Simulation summary

[r2SCAN] Ir2In2Ga in Immm: field gradient Vzz (Ir) = -22.0 ×10²¹ V/m², field gradient's asymmetry (Ir) = 0.36, quadrupole coupling size (Ir) = 433 MHz, highest NQR line (Ir) = 221 MHz
[r2SCAN] PtAuSb in C2/m: field gradient Vzz (Pt) = -3.13 ×10²¹ V/m², field gradient's asymmetry (Pt) = 0.30, field gradient Vzz (Au) = -15.0 ×10²¹ V/m², field gradient's asymmetry (Au) = 0.26, quadrupole coupling size (Au) = 198 MHz, highest NQR line (Au) = 100 MHz
[r2SCAN] ScZrAu2Ga2 in P-6m2: field gradient Vzz (Au) = 19.5 ×10²¹ V/m², field gradient's asymmetry (Au) = 0.00, quadrupole coupling size (Au) = 258 MHz, highest NQR line (Au) = 129 MHz
[r2SCAN] Ba3Ag2Ga4 in C2/m: field gradient Vzz (Ag) = 8.73 ×10²¹ V/m², field gradient's asymmetry (Ag) = 0.37
[r2SCAN+rVV10] KCuHgBr4 in P21/m: field gradient Vzz (Hg) = -32.1 ×10²¹ V/m², field gradient's asymmetry (Hg) = 0.31, quadrupole coupling size (Hg) = 300 MHz, highest NQR line (Hg) = 152 MHz
[r2SCAN] Ti2MnFeIr2Al2 in P-4m2: field gradient Vzz (Mn) = -0.08 ×10²¹ V/m²
[r2SCAN] Zr2IrPt3Si4 in P-4m2: field gradient Vzz (Ir) = -15.1 ×10²¹ V/m², field gradient's asymmetry (Ir) = 0.00
[r2SCAN] ScMgIrPt in P4mm: field gradient Vzz (Pt) = -18.4 ×10²¹ V/m², field gradient's asymmetry (Pt) = 0.00